Calculated properties

Task: estimate the r²SCAN result for trigonal ordered Sc0.5In0.5N [P3m1] (4 + 4 superlattice).
Answer: computed VBM–CBM gap 0.77 eV